{"compound": "tungsten(IV) selenide (WSe2)", "system": "knocked-on tungsten atom, 2H stacking, CN = 6 (Se), 150-atom cell, 0 K, cell parameters from r2SCAN+rVV10, launched about 3° from a bond line, towards the bonded atom, 3° off the nearest bond, 131° to c, miss distance 0.1 Å from the Se atom 2.5 Å in front, one MD trajectory, 17.2 eV PKA", "method": "PBEsol on r2SCAN geometries", "remark": "not checked against measurements", "potential energy over the perfect crystal's (at the trajectory's highest frame) [eV]": 14.23}
{"compound": "aluminium trifluoride (AlF3)", "system": "knocked-on fluorine atom, α-AlF3, CN 2 (Al), 176-atom box at 0 K, [-0.81 -0.19 1 0.1] recoil 79° from the nearest neighbour bond, impact parameter 0.8 Å on the F atom 3.3 Å away along the path, one trajectory, PKA energy 35.7 eV", "method": "r2SCAN molecular dynamics", "potential energy over the perfect crystal's (at 342.26 fs) [eV]": 12.26}